According to HSE03, GeO$_{4}$Ti in Cmmm has a calculated band gap E$_{g}$ of 2.53 eV.
As measured, unstrained BaTiO3 (perovskite, P4mm) has a band gap of 3.3 eV (approximate). At the HSE03 level, orthorhombic perovskite barium titanate (biaxial ε$_{∥}$ = +0.5%, (001) plane) shows a calculated band gap E$_{g}$ of 3.51 eV.